| Crystal | Symmetry | Method | Result |
|---|---|---|---|
| As$_{2}$Se$_{5}$ | Fdd2 | diffusion Monte Carlo on cohesion (with LDA's fixed nodes, against r2SCAN) | ΔE$_{coh}$ (DMC − DFT) -0.06 eV per atom |
| Al$_{2}$GeMn$_{3}$ | Pmmm | DFT (r2SCAN) | shear modulus 75 GPa; Young's modulus 177 GPa |